Computed values

compound, case, functional, remark, result
amorphous oxide with a metal composition of In:Ga:Zn = 1:4:1, "O atom (bonded to 1 In and 2 Ga at 1.86 to 2.06 Å), defect-free, melt-quenched sample 3", HSE06 on r2SCAN geometries, such values missed their lab check; a learned potential made the glass, ¹⁷O QCC (C_Q) 4.42 MHz
a-GaZnO (Ga:Zn = 1:2), "O atom (bonded to 1 Ga and 2 Zn; 3.81 Å from the defect) at an O vacancy holding two H (charge 0; as two H on metals; the missing O was bonded to 1 Ga and 3 Zn; nearest metals Ga at 1.8 Å, Zn at 2.1 Å, Zn at 2.2 Å, Zn at 3.1 Å and Zn at 3.2 Å)", HSE06 on r2SCAN geometries, such values missed their lab check; a learned potential made the glass; includes a lasting rearrangement of the glass, ¹⁷O QCC (C_Q) 4.41 MHz
amorphous Ga-Zn oxide (Ga:Zn = 5:1), "O atom (bonded to 3 Ga; 2.67 Å from the defect) (the lower in coupling of 2 such) at an O vacancy holding two H (charge +2; as one H on metal and a hydroxyl; the missing O was bonded to 3 Ga; nearest metals Ga at 1.8 Å, Ga at 1.8 Å, Ga at 2.5 Å, Ga at 3.3 Å and Ga at 3.4 Å)", LAK on r2SCAN geometries, "such values missed their lab check; a learned potential made the glass; the sign means little, as η is near 1", ¹⁷O QCC (C_Q) -3.34 MHz
a-InZnO (In:Zn = 2:1), "O atom (neighbours Zn at 2.04 Å (which has 4 O), In at 2.15 Å (6 O), In at 2.17 Å (5 O), In at 2.42 Å (6 O); 3.99 Å from the defect) at an O vacancy holding one H (charge +1; as H on metal; the missing O was bonded to 3 In; nearest metals In at 2.1 Å, In at 2.2 Å, In at 2.5 Å, Zn at 3.1 Å and Zn at 3.1 Å)", r2SCAN, such values missed their lab check; a learned potential made the glass, ¹⁷O QCC (C_Q) 1.55 MHz; electric field gradient asymmetry parameter 0.76
a-InGaO (In:Ga = 1:2), "O atom (bonded to 1 In and 2 Ga at 1.84 to 2.20 Å), defect-free, melt-quenched sample 7", r2SCAN, such values missed their lab check; a learned potential made the glass, ¹⁷O QCC (C_Q) -4.31 MHz; electric field gradient asymmetry parameter 0.53
a-InGaO (In:Ga = 1:5), "O atom (bonded to 1 In and 2 Ga; 3.02 Å from the defect) at interstitial H (charge -1; as H on metal; nearest metals Ga at 1.6 Å, Ga at 2.3 Å, Ga at 2.4 Å, Ga at 2.8 Å and Ga at 3.0 Å)", HSE06 on r2SCAN geometries, such values missed their lab check; a learned potential made the glass; usually not the lowest form at this charge, ¹⁷O QCC (C_Q) 4.73 MHz